According to r2SCAN+rVV10 with HSE06 band edges, a Co$_\text{Mo}$ center in rhombohedral molybdenum disulfide (remark: a further charge may be stable; this method missed its lab check) has a highest stable charge q of 0.00 e and a minimum stable charge q$_{min}$ of -2 e.

At the DFT-HSE06 level, a Mg$_\text{Sr}$ center in cubic perovskite strontium titanate (remark: the carriers may be the host's own; a charge may not be stable) shows a highest stable charge q of 2 e.

At the DFT-HSE06 level, a Mg$_\text{i}$ center in GaAl$_7$N$_8$ (Cm) (an ordered alloy) (remark: a lower state may be missing; the carriers may be the host's own; a further charge may be stable; this method missed its lab check) shows a highest stable charge q of 2 e and a minimum stable charge q$_{min}$ of 0.00 e.

According to DD-RSH-CAM, a H$_\text{C}$ center in diamond (carbon) (remark: this method missed its lab check) has a highest stable charge q of 1 e and a minimum stable charge q$_{min}$ of -2 e.

At the DFT-HSE06 level, a Cu$_\text{Zr}$ center in HfZrO$_4$ (HZO) (P2$_1$) (an ordered alloy) (remark: the carriers may be the host's own; a charge may not be stable; a further charge may be stable; this method missed its lab check) shows a highest stable charge q of 3 e.

According to DFT-HSE06, Ge on In's site in zinc-blende InP (F-43m) (remark: this method missed its lab check) has a highest stable charge q of 1 e and a minimum stable charge q$_{min}$ of 0.00 e.

According to DD-RSH-CAM, an O$_\text{i}$ center in 4H-silicon carbide (remark: a further charge may be stable; a lower state may be missing; this method missed its lab check) has a highest stable charge q of 0.00 e and a minimum stable charge q$_{min}$ of -2 e.

According to r2SCAN+rVV10 with HSE06 band edges, an As$_\text{Se}$ center in cristobalite-like germanium diselenide (I$\bar{4}$2d) (remark: this method missed its lab check) has a highest stable charge q of 1 e and a minimum stable charge q$_{min}$ of -1 e.

According to DFT-HSE06, a Ta$_\text{In}$ center in ZnInGaO$_4$ (indium gallium zinc oxide) (R3m) (remark: a further charge may be stable) has a highest stable charge q of 2 e and a minimum stable charge q$_{min}$ of 0.00 e.

According to r2SCAN+rVV10 with HSE06 band edges, Ti on Zn's site in ZnTe (F-43m) (remark: a charge may not be stable; this method missed its lab check) has a highest stable charge q of 2 e and a minimum stable charge q$_{min}$ of -1 e.

According to DD-RSH-CAM, a C$_\text{O}$ center in cubic yttrium oxide (remark: a further charge may be stable) has a highest stable charge q of 4 e and a minimum stable charge q$_{min}$ of -2 e.

At the r2SCAN+rVV10 with HSE06 band edges level, Au on In's site in zinc-blende InAs (F-43m) (remark: a charge may not be stable; a further charge may be stable; this method missed its lab check) shows a highest stable charge q of 0.00 e and a minimum stable charge q$_{min}$ of -1 e.

According to DD-RSH-CAM, interstitial Ar in wurtzite AlN (P63mc) (remark: the carriers may be the host's own; a lower state may be missing; this method missed its lab check) has a highest stable charge q of 2 e and a minimum stable charge q$_{min}$ of 0.00 e.

At the DFT-HSE06 level, a N$_\text{Se}$ center in 2H-tungsten diselenide (remark: not checked against measurements) shows a highest stable charge q of 0.00 e and a minimum stable charge q$_{min}$ of -1 e.

At the DD-RSH-CAM level, a F$_\text{i}$ center in ferroelectric lithium tantalate (remark: a lower state may be missing; the carriers may be the host's own; a charge may not be stable; the guest may have taken a host atom's site; a further charge may be stable; this method missed its lab check) shows a highest stable charge q of 5 e.

At the DFT-HSE06 level, a B$_\text{Be}$ center in wurtzite beryllium oxide (remark: this method missed its lab check) shows a highest stable charge q of 1 e and a minimum stable charge q$_{min}$ of -1 e.

At the DD-RSH-CAM level, a Na$_\text{i}$ center in β-gallium oxide (C2/m) (remark: a lower state may be missing; this method missed its lab check) shows a highest stable charge q of 1 e and a minimum stable charge q$_{min}$ of 0.00 e.

At the DD-RSH-CAM level, a Mo$_\text{Zr}$ center in Pb$_2$ZrTiO$_6$ (PZT 50/50) (R3m) shows a highest stable charge q of 2 e.

At the DFT-HSE06 level, a Mo$_\text{Si}$ center in GeSi$_3$ (P$\bar{4}$m2) (an ordered alloy, on the 1c site with 4 Si neighbours at a mean 2.36 Å) (remark: a charge may not be stable; this method missed its lab check) shows a highest stable charge q of 0.00 e and a minimum stable charge q$_{min}$ of -1 e.

At the DFT-HSE06 level, a H$_\text{i}$ center in trigonal tellurium (P3$_1$21) (remark: this method missed its lab check) shows a highest stable charge q of 1 e and a minimum stable charge q$_{min}$ of -1 e.

At the r2SCAN with HSE06 band edges level, a P$_\text{O}$ center in B-tantalum pentoxide (on the 8f site with 2 Ta neighbours at a mean 1.92 Å) (remark: a lower state may be missing; this method missed its lab check) shows a highest stable charge q of 7 e and a minimum stable charge q$_{min}$ of -1 e.

According to DD-RSH-CAM, P on Li's site in ferroelectric LiNbO3 (R3c) (remark: a further charge may be stable) has a highest stable charge q of 4 e and a minimum stable charge q$_{min}$ of 0.00 e.

At the DFT-HSE06 level, a B$_\text{Te}$ center in α-bismuth telluride (on the 6c site with 3 Bi + 2 Te neighbours at a mean 3.36 Å) (remark: a further charge may be stable; this method missed its lab check) shows a highest stable charge q of 3 e and a minimum stable charge q$_{min}$ of -1 e.

At the DFT-HSE06 level, an Y$_\text{Zn}$ center in ZnO (zinc oxide) (remark: a further charge may be stable; this method missed its lab check) shows a highest stable charge q of 1 e and a minimum stable charge q$_{min}$ of 0.00 e.

According to DD-RSH-CAM, Y on Zr's site in ZrSiO4 (I41/amd) (remark: a lower state may be missing; the carriers may be the host's own; a charge may not be stable; a further charge may be stable; this method missed its lab check) has a highest stable charge q of 1 e.

At the DD-RSH-CAM level, Sb on Ti's site in tetragonal PbTiO3 (P4mm) (remark: this method missed its lab check) shows a highest stable charge q of 1 e and a minimum stable charge q$_{min}$ of -1 e.

At the DFT-HSE06 level, a Hf$_\text{Sc}$ center in ScAl$_7$N$_8$ (Cm) (an ordered alloy) (remark: a further charge may be stable; this method missed its lab check) shows a highest stable charge q of 1 e and a minimum stable charge q$_{min}$ of 0.00 e.

At the DFT-HSE06 level, a Ga$_\text{Ge}$ center in zinc-blende GeSi (F$\bar{4}$3m) (remark: not checked against measurements) shows a highest stable charge q of 0.00 e and a minimum stable charge q$_{min}$ of -1 e.

According to DD-RSH-CAM, a Pb$_\text{Ga}$ center in GaAs (gallium arsenide) (remark: this method missed its lab check) has a highest stable charge q of 1 e.

At the DFT-HSE06 level, interstitial Li in diamond cubic Si (Fd-3m) (remark: a lower state may be missing; this method missed its lab check) shows a highest stable charge q of 1 e and a minimum stable charge q$_{min}$ of 0.00 e.

At the r2SCAN+rVV10 with HSE06 band edges level, a P$_\text{Cd}$ center in wurtzite cadmium sulfide (remark: a further charge may be stable) shows a highest stable charge q of 3 e and a minimum stable charge q$_{min}$ of 1 e.

At the DD-RSH-CAM level, a B$_\text{i}$ center in β-molybdenum disilicide (remark: a lower state may be missing; a charge may not be stable; this method missed its lab check) shows a highest stable charge q of 3 e.